DFT results

r²SCAN+rVV10 gives ferroelectric orthorhombic (Pca2_1) Hf0.5Zr0.5O2(111) sandwiched between short-circuited Pt(111) electrodes (6 cation planes thick, ordered alloy, fcc Pt strained to fit the film, abrupt single-domain model, polarization counted from cubic fluorite, with 1/2 O removed for each outermost cation at its top interface, polarized away from the top interface, at the interface that the polarization points away from) (remark: not checked against measurements) an interfacial Zr–Pt contact density (Zr in the film, Pt in the electrode) of 15.5 per nm², a minimum Zr(film)–Pt(electrode) interatomic distance d_min of 2.78 angstrom and a mean contact distance between the film's zirconium and the electrode's platinum atoms of 3.25 angstrom.